Simulation summary

O-site Cl adjacent to Al-site Zn in corundum (Al2O3) (charge +1, spin 1/2, about C1 symmetry, nucleus: Cl with 3 Al at 2.14 to 2.25 Å and 1 Zn at 2.41 Å, part of the defect, 2.7 Å from the atom with the most spin) was studied in HSE06, where its N↑ − N↓ in the atom's Voronoi cell equals 0.008 electrons and its net p-electron spin within the atom's projector augmented-wave sphere equals 0.007 electrons. an O vacancy with added 2 H near the interface of SiO2 on Si(001) (model 2) (distance from interface 1 into the Si: 0.8 Å) was studied in r²SCAN (remark: one site in one model; one charge is only metastable; the same calculation in HSE06 missed its lab check), where its thermodynamic transition level ε(+2/0) relative to the Si valence band maximum equals -0.72 eV, its thermodynamic transition level ε(+1/0) relative to the Si valence band maximum equals -1.47 eV, its thermodynamic transition level ε(0/-1) relative to the Si valence band maximum equals 2.83 eV and its thermodynamic transition level ε(0/-2) relative to the Si valence band maximum equals 1.70 eV. Within PBEsol ΔSCF on r²SCAN geometries, O-site Cl adjacent to Ga-site Mg in monoclinic Ga2O3 (charge 0, on the Ga site with 6 O at 1.94 to 2.07 Å and the O site with 3 Ga at 1.84 to 1.94 Å, atom: Cl with 2 Ga at 2.24 to 2.38 Å, 1 Mg at 2.40 Å and 3 O at 2.84 to 2.87 Å, part of the defect) (remark: such values missed their lab check, which had only other elements) is found to have a Cl 2p core-level binding energy shift relative to substitutional Cl on the O site in charge state +1 of -0.43 eV. Within r²SCAN, a Ga atom (bonded to 4 O; 2.90 Å from the defect) at interstitial H (charge -1; as H on metal; nearest metals Ga at 1.6 Å, Ga at 2.9 Å, In at 3.4 Å, In at 3.4 Å and Ga at 3.5 Å) in amorphous indium-gallium oxide (1:5 In:Ga) (remark: such values missed their lab check; a learned potential made the glass; usually not the lowest form at this charge) is found to have a NQCC C_Q for Ga-71 of -16.9 MHz and a quadrupolar asymmetry parameter ηQ of 0.81. Al-site Ag in wurtzite AlN (P63mc, no. 186) (charge 0, spin 1, about C1 symmetry, nucleus: Al with 4 N at 1.87 to 1.89 Å, 1.87 Å from the atom with the most spin, the higher in axial coupling's size of 2 such) was studied in DD-PBE0 on HSE06 geometries (remark: the isotropic part lacks core polarization), where its isotropic ²⁷Al HFCC equals -10.3 MHz and its b(²⁷Al) = (A∥ − A_iso)/2 equals 0.50 MHz. Within GGA-PBEsol, oxygen diffusion in the Al lattice (remark: the same calculation in r2SCAN missed its lab check) is found to have an energy barrier for interstitial O migration of 1.04 eV. Within r²SCAN, diffusion of the Si self-interstitial along the coincidence interface of tetragonal WSi2(110) with Ti-terminated TiN(111) (surface cell ratio 4:9, misorientation 0.2°, ε1 = 1.2% and ε2 = 0.4% in TiN) (remark: this method missed its lab check; an idealized interface) is found to have a migration barrier in the easiest direction minus the bulk's, plus the segregation energy of -1.98 eV. A Ga atom (bonded to 4 O and 1 H; to 4 O without the defect; 1.78 Å from the defect) at an O vacancy holding two H (charge +2; as one H on metal and a hydroxyl; the missing O was bonded to 1 In, 1 Ga and 1 Zn; nearest metals Zn at 1.9 Å, Ga at 1.9 Å, In at 2.3 Å, Ga at 3.3 Å and In at 3.7 Å) in amorphous In-Ga-Zn-O (In:Ga:Zn = 3:2:1) was studied in HSE06 on r²SCAN geometries (remark: such values missed their lab check; a learned potential made the glass), where its NQCC C_Q for Ga-71 equals 17.7 MHz. Within GGA-PBEsol, Zn5 cluster adsorbed on clean TaC(100) (unreacted with the surface) (remark: the same calculation in r2SCAN+rVV10 missed its lab check; a larger cell may hold a lower, longer shape) is found to have a ΔE(upright or heaped − flat-lying) of -0.21 eV. CH3CH(CH3)OH adsorbed on Br-precovered Mo(110) with 5.3 Br atoms per nm² (simulation cell of 1.12 nm² in the surface plane) was studied in r²SCAN+rVV10//rev-vdW-DF2 (remark: the same calculation in rev-vdW-DF2 missed its lab check on clean surfaces; the layer rearranges into a higher form than its reference, and a lower one may exist), where its adsorption energy E_ads (negative = bound) equals -0.92 eV and its change in adsorption energy relative to the clean surface (positive = weaker binding) equals 0.28 eV. Within HSE06 on r²SCAN geometries, an O atom (bonded to 2 In and 2 Zn; 3.27 Å from the defect) at an O vacancy holding one H (charge -1; as H on metal; the missing O was bonded to 1 In and 2 Zn; nearest metals Zn at 1.9 Å, Zn at 2.0 Å, In at 2.4 Å, In at 2.7 Å and Zn at 2.8 Å) in amorphous In-Ga-Zn-O (In:Ga:Zn = 5:1:6) (remark: such values missed their lab check; a learned potential made the glass; metals trap two of the electrons, and in HSE06 such forms are almost never as stable as charge +1) is found to have a ¹⁷O NMR quadrupolar coupling parameter C_Q of -4.30 MHz. A surface Pd atom (bonded to H and 9 Pd, and to Si of the adsorbate; 0.1 Å above the adsorbate-free surface's top heavy atom) beside reacted SiH4 (split into SiH (on Pd) and 3 × H (on Pd)) on pristine Pd(111) (surface concentration Γ = 0.95 nm⁻²) was studied in r²SCAN ΔSCF on r²SCAN+rVV10 geometries (remark: its lab check passed, but had no case like this; other products may be lower), where its Pd 3d5/2 BE (vs. EF, one-point calibration to experiment) equals 336.11 eV, its binding energy offset of the palladium 3d5/2 photoemission peak from the substrate's own peak equals 1.03 eV, its Pd 3d5/2 CLS in the initial-state approximation, relative to the substrate peak equals 0.42 eV and its ΔBE_final(Pd 3d5/2) vs. substrate peak equals 0.61 eV. Si on B's site next to a vacancy of B in cubic BAs (F-43m) (in its lowest form at each charge) was studied in DD-r²SCAN (remark: not checked against measurements), where its (-/2-) double acceptor level above the valence band equals 1.23 eV, its pressure coefficient of the (-1/-2) transition level relative to the valence band maximum equals 2 meV/GPa and its rate of change with pressure of EC − ET for the (-1/-2) level equals -8 meV/GPa. Within r²SCAN+rVV10, the reaction Si-O + NH3 → Si-NH2 + H-O of one molecule with one Si-O bond in low-density amorphous SiO2 (breaking one 1.63 Å bond picked so that both TS and product lie low in energy, where the target Si has 4 bonds to O and the outgoing O has 2 to Si meeting at 160°) (remark: barely checked against measurements; the glass is a bond-switching model; probably about 0.2 eV too low, to judge by coupled cluster on molecules) is found to have a ΔE‡ (relative to the separated gas molecule and glass) of 0.56 eV and a transition-state energy above the molecule's lowest state beside the bond of 1.42 eV. the reaction WF5(NiPr2)(g) + e⁻ → WF4(NiPr2)(g) + F⁻(g) was studied in r²SCAN-D4//ωB97X-D3(BJ) (remark: not checked against measurements), where its Eth (thermochemical, 0 K) equals 1.50 eV. O-site F adjacent to Hf-site Ti in ferroelectric orthorhombic HfO2 (charge +2, spin 1/2, on the O site with 3 Hf at a mean 2.10 Å, about C1 symmetry, nucleus: F with 2 Hf at 2.10 to 2.22 Å and 1 Ti at 2.47 Å, part of the defect, 2.77 Å from the atom with the most spin) was studied in PBEsol on HSE06 geometries (remark: the electron may be partly the host's own; in a test radical the isotropic part was over 25% off the all-electron value), where its ¹⁹F isotropic hyperfine interaction A_iso equals -6.05 MHz and its anisotropic ¹⁹F hyperfine constant b (A∥ = a + 2b) equals 1.96 MHz. Within r²SCAN on HSE06 geometries, O-site S in rock-salt MgO (charge +3, spin 1/2, about C1 symmetry, nucleus: S with 1 O at 1.69 Å and 6 Mg at 2.20 to 2.74 Å, part of the defect and with the most spin) (remark: this charge is never the stable one; the sign means little, as η is near 1) is found to have an e²Qq/h of ³³S of -50.9 MHz. the gas-phase dissociative electron attachment e⁻ + Hf(CF3)(NMe2)3 → Hf(NMe2)3⁻ + CF3 was studied in ωB97M-V//ωB97X-D3(BJ) (remark: not checked against measurements), where its Eth (thermochemical, 0 K) equals 3.79 eV. the reaction CH2CHCHC* → CHCHCHC* + H* on Al/Cu-terminated θ-CuAl2(101) was studied in rev-vdW-DF2 (remark: not checked against measurements; the surface itself rearranges), where its ΔE of reaction with adsorbates at infinite separation equals 0.30 eV. polar orthorhombic HfO2 (space group Pca2_1) with 6.25% of the cations replaced by Sr and 6.25% by W (σ = 0, Hf28Sr2W2O64 SQS (one configuration), homogeneous P reversal through Pbcm, O anions traversing the metal planes) was studied in HSE06 on r²SCAN+rVV10 geometries, where its calculated band gap (at the transition state) equals 3.79 eV. Within LAK on r²SCAN geometries, a Zn atom (bonded to 4 O at 1.92 to 2.07 Å) in amorphous gallium-zinc oxide (1:5 Ga:Zn) (undefected host, quenched structure no. 6) (remark: such values missed their lab check; a learned potential made the glass) is found to have a C_Q (e²qQ/h) of ⁶⁷Zn of -17.7 MHz. gaseous GaMe2(SH) (name: dimethyl(sulfanyl)gallium) was studied in G0W0@ωB97X-D3(BJ)//ωB97X-D3(BJ) (remark: not checked against measurements), where its binding energy of occupied level 2, counted from the highest, with levels of like energy grouped equals 10.2 eV, its binding energy of occupied level 3, counted from the highest, with levels of like energy grouped equals 10.4 eV, its binding energy of occupied level 4, counted from the highest, with levels of like energy grouped equals 13.2 eV, its binding energy of occupied level 5, counted from the highest, with levels of like energy grouped equals 14.2 eV, its binding energy of occupied level 6, counted from the highest, with levels of like energy grouped equals 14.6 eV and its binding energy of occupied level 7, counted from the highest, with levels of like energy grouped equals 22.0 eV. Within HSE06, the H interstitial in CaF2 (calcium fluoride) (Fm-3m, no. 225) (spin-polarized, total moment 1 μB at charge state 0 and 0 μB at charge state -1) (remark: one charge is never the lowest (negative U); such values missed their lab check) is found to have a lattice relaxation energy in charge state 0, starting from the relaxed structure of charge state -1 of 2.14 eV, an electron–phonon coupling strength (Huang–Rhys factor) in charge state 0, from the geometry of charge state -1 of 48, an accepting-mode phonon energy ħΩ for charge state 0, along the 0/-1 configuration coordinate of 41 meV, a lattice relaxation energy in charge state -1, starting from the relaxed structure of charge state 0 of 2.12 eV, an electron–phonon coupling strength (Huang–Rhys factor) in charge state -1, from the geometry of charge state 0 of 47 and an accepting-mode phonon energy ħΩ for charge state -1, along the 0/-1 configuration coordinate of 42 meV. The Fe interstitial in polar orthorhombic ZrO2 was studied in DD-RSH-CAM (remark: a lower state may be missing; less sure for a partly filled d or f shell; a charge may not be stable; an unsure finite-size correction; the carriers may be the host's own; this method missed its lab check), where its (5+/4+) transition level above the valence band equals 0.10 eV and its (5+/4+) transition level below the conduction band equals 6.37 eV.